Simulation summary

Within DFT-r2SCAN, the (001) surface of Sc2Co3Si5 [C2/c] is found to have a surface energy γ of 1.57 J m-2.

Al3Ga5GeO14 (01-1) [#1] was studied in DFT-PBEsol, where its surface energy γ equals 0.99 J m-2.

The (31-1) surface of MnSn2S2Cl2 [C2/m] was studied in r2SCAN+rVV10, where its surface energy γ equals 0.29 J m-2.

IInSn2Te2 (001) [#63] was studied in r2SCAN+rVV10, where its surface energy γ equals 0.32 J m-2.

Ag15Ge2N32P15 (012) [#1] was studied in DFT-r2SCAN (remark: perhaps lowered by a distortion), where its surface energy γ equals 1.51 J m-2.

Ba3Lu4O9 (01-12) [#155] was studied in DFT-r2SCAN, where its surface energy γ equals 0.95 J m-2.

Within RPBE, monoclinic cobalt monogermanide (010) [#12] (spin-unpolarized) is found to have a surface energy γ of 1.37 J m-2.

Within r2SCAN+rVV10, KNbSe2 (110) [#8] is found to have a surface energy γ of 0.52 J m-2.